Calculations on Ti6PdIn (Pm-3) (under 1.5 GPa pressure) with AM05 yield a mean atomic volume of 16.2 Å³/atom.